Simulation summary

We ran transition-state theory on rev-vdW-DF2//r2SCAN+rVV10 on the reaction [C5H7O2]* + Ru(cymene)(chd) → [C5H7O2]Ru(cymene)* + chd (Ru(cymene)(chd) = (1,3-cyclohexadiene)(p-cymene)ruthenium) at a full inhibitor layer of acetylacetone (enol) (bound by Hacac → C5H7O2* + ½ H2; 3.4 per nm²), less one molecule per cell, on pristine TiN(100) (1.78 nm² surface unit cell, gas-phase pressure of 10 Pa) (remark: not checked against measurements; a higher saddle may lie on the way; from a constrained structure, not a true saddle; with estimated vibrations) and found that its decadic logarithm of the reaction probability per incident molecule at 250 °C is -30.5.